DFT (r2SCAN) run on Zr6TaIn5 (space group Cmmm) (remark: metallic, and in good metals electrons carry most of the heat) finished: bulk over shear modulus = 2.47, longitudinal sound speed = 4.41 km/s, transverse sound speed = 2.26 km/s, mean sound speed = 2.53 km/s, Debye temperature = 270 K, minimum lattice thermal conductivity = 0.64 W/(m K)
r2SCAN+rVV10 run on CuAlBr2Cl2 (space group C2) finished: energy of formation = -1.20 eV per atom
DFT (r2SCAN) run on Ce3Rh2Ge2 (space group Pbcm) finished: volume = 21.9 Å³ per atom
r2SCAN+U run on MgCr2O2(PO4)2 (space group P-1) finished: nearest neighbours (P–O) = 1.51 Å, nearest neighbours (Cr–O) = 1.83 Å, nearest neighbours (Mg–O) = 2.02 Å